glassy InGaZnO4, Zn atom (bonded to 3 O and 1 H; to 4 O without the defect; 1.77 Å from the defect) at interstitial H (charge -1; as H on metal; nearest metals Ga at 1.6 Å, Zn at 1.8 Å, Zn at 2.9 Å, Zn at 3.2 Å and Zn at 3.3 Å); HSE06 on r²SCAN geometries (remark: such values missed their lab check; a learned potential made the glass; the structure isn't a minimum in HSE06; usually not the lowest form at this charge); ⁶⁷Zn quadrupole coupling C_Q (eQV_zz/h): 36.2 MHz